{"compound": "Na₁₃Nb₄O₁₇", "space_group": "P-1, No. 2", "system": "element: O", "method": "r²SCAN", "energy of a vacancy of O in a face [eV]": -0.48}
{"compound": "Hf₆Tl₄B₃", "space_group": "P-3m1, No. 164", "method": "r²SCAN", "shear modulus [GPa]": 63, "Young's modulus [GPa]": 156}
{"compound": "Hf₂C", "space_group": "Fd-3m, No. 227", "method": "r²SCAN", "net moment [μB/atom]": 0.00}
{"compound": "NbPd₃Te", "space_group": "Pmmm, No. 47", "method": "r²SCAN", "bulk modulus [GPa]": 48}